Calculations on β-elemental tin in I41/amd, no. 141 (-1% biaxial strain in the (001) plane) with PET-MAD-S 1.6 (machine-learned potential) yield an energy relative to the unstrained cell of 1.792 meV/atom and a mean in-plane stress, positive in tension of -1.061 GPa. With PET-OMAD-S (machine-learned potential), we obtain for fcc aluminium (-1% biaxial strain in the (110) plane) an energy relative to the unstrained cell of 1.485 meV/atom and a mean in-plane stress, positive in tension of -1.483 GPa. Calculations on TiSiC2 in R3m, no. 160 (+1% biaxial strain in the (0001) plane) with PET-MAD-S 1.6+D3(BJ) (machine-learned potential) yield an energy relative to the unstrained cell of 2.897 meV/atom and a mean in-plane stress, positive in tension of 4.000 GPa. With r2SCAN, we obtain for SrGaSnH in P3m1 (+4.5% uniaxial strain along [0001], other dimensions held) an energy relative to the unstrained cell of 7.382 meV/atom and a uniaxial stress, positive in tension of 2.425 GPa. With PBEsol, we obtain for GeC in R-3m (+2.4% biaxial strain in the (0001) plane, other dimensions held) an energy relative to the unstrained cell of 18.28 meV/atom and a mean in-plane stress, positive in tension of 9.562 GPa. With PBEsol, we obtain for rhombohedral tetraaluminium tricarbide (-1.6% biaxial strain in the (0001) plane) an energy relative to the unstrained cell of 8.359 meV/atom and a mean in-plane stress, positive in tension of -7.503 GPa. With WC, we obtain for rock-salt strontium monoselenide (-1.5% biaxial strain in the (001) plane) an energy relative to the unstrained cell of 5.158 meV/atom and a mean in-plane stress, positive in tension of -1.965 GPa. Calculations on face-centered cubic platinum (+2.4% shear strain between [110] and [001]) with MEAM (force field) yield an energy relative to the unstrained cell of 2.098 meV/atom and a shear stress of 1.865 GPa. With PET-OMAD-S (machine-learned potential), we obtain for CaCd2P2 in P-3m1 (-1.2% biaxial strain in the (0001) plane) an energy relative to the unstrained cell of 2.972 meV/atom and a mean in-plane stress, positive in tension of -1.895 GPa. Calculations on zinc-blende gallium monoarsenide (+2.4% biaxial strain in the (001) plane, other dimensions held) with r2SCAN yield an energy relative to the unstrained cell of 13.15 meV/atom and a mean in-plane stress, positive in tension of 3.652 GPa. Calculations on Li2PdO2 in Immm, no. 71 (-1.5% uniaxial strain along [010]) with LAK yield an energy relative to the unstrained cell of 1.178 meV/atom and a uniaxial stress, positive in tension of -1.532 GPa. With Stillinger-Weber (force field), we obtain for cubic cadmium(II) telluride (-1.5% uniaxial strain along [001]) an energy relative to the unstrained cell of 0.781 meV/atom and a uniaxial stress, positive in tension of -0.481 GPa.